{"formula": "As2BaCr2", "sg": "I4/mmm", "xc": "PBE", "volume per atom [Å³/atom]": 21.9}
{"formula": "TlCdICl2", "sg": "Pnma", "xc": "r²SCAN", "K0 [GPa]": 22}